- ordered Sn0.5Ge0.5O2 (space group Cmmm, no. 65): PBE0@PBE theoretical energy gap 3.2 eV